Calculated properties

PET-MAD-S 1.6 (machine-learned potential) gives Ge4S2TeSe in #7 (remark: doubtful: it includes the strain energy of another functional's geometry) a ΔEf of -0.1 eV atom⁻¹. r²SCAN predicts that a two-dimensional (2D) nanosheet of TiAsI in #156 (1 layer) has a computed E_gap of 1.1 eV. GGA-PBE predicts that TiZrSi4(0 1 0) surface in #38 (7.2 Å film) has an E_vac − EF of 4.4 eV. GGA-PBEsol predicts that the (0001) surface of α-quartz SiO2 in P3121 (7.3 Å film) has a VBM depth below vacuum of 8.5 eV. In the lab, SiO2 (amorphous) shows an ionisation energy of 9.4 eV. PET-OMAD-S (machine-learned potential) predicts that a neutral carbon vacancy (site 2 of 2) in Hf5C3N2 in #166 (30-atom cell, from the pure elements) has an E_form of 1.5 eV. GGA-PBEsol gives β-cobalt(0 0 1) surface (8.7 Å film) an electronic density of states near the Fermi level (within about 0.2 eV) of 1.173 states/eV per atom, a spin polarization near the Fermi level of -74.04 % and a largest single-site spin moment (m_max) of 1.845 Bohr magnetons. r²SCAN+D3(BJ) gives W2Se3Te in #12 a mean interlayer distance of 6.736 Å. GGA-PBE predicts that AuInSe2 in R3m has an electronic density of states near the Fermi level (within about 0.2 eV) of 0.198 states/eV per atom and a mean Fermi speed of 3.351 10⁵ m/s.